Mo3 Nb2 W3 [R-3m, No. 166], 1/1 SL; r²SCAN; density of states within about 0.4 eV of the Fermi level 0.447 states/eV per atom
La1 Lu1 O3 [P3m1, No. 156]; GGA-PBE; volume 14.7 Å³/atom
Nb1 S1 Se1 Ta1 Te2 [P3m1, No. 156], 2/2 SL; DFT-LDA (remark: doubtful: the average over energy may be far from the value at the Fermi level itself, and can even change the other way); density of states within about 0.4 eV of the Fermi level 0.725 states/eV per atom
La2AlGaO6 [P4/mmm], 1 + 1 superlattice; HSE06+D3(BJ); calculated band gap 4.82 eV
Bi2 Ge1 Se1 Te3, atomically thin sheet; rVV10; calculated smallest direct gap 0.828 eV
Cd1 Cl2, atomically thin sheet, bilayer, 0° twist, Cl atop Cd; PBE+D3(BJ); ionization potential 7.99 eV
Al2 Co2 Nb1 Pt2 Ti1 [Pmmm, No. 47], 1/1 SL; MACE-MPA-0 (machine-learned potential); bulk modulus 190 GPa
As2 Mo2 O1 [R-3m, No. 166]; BLYP; volume 22.0 Å³/atom
S2 V1, atomically thin sheet, two monolayers stacked with a 180° twist, sulfur above sulfur; DFT-LDA; density of states within about 0.2 eV of the Fermi level 0.963 states/eV per atom; largest spin moment on one atom 0.000 μB
C1 N3 Zr4 [C2/m, No. 12]; GGA-PBE; formation energy -1.75 eV/atom
Mo1 Se1 Te1, atomically thin sheet, parallel-stacked bilayer with Se in the hollow position; PBE+D3(BJ); lattice constant a 3.393 Å; mean distance to the nearest neighbour 2.599 Å; height between the outermost atoms 10.13 Å; spacing of the two layers' centres 6.638 Å
Ag1 Bi1 Li2 [Fm-3m, No. 225]; GGA-PBE (remark: doubtful: the cell's symmetry or starting geometry may have kept it from a lower structure); density of states within about 0.4 eV of the Fermi level 0.271 states/eV per atom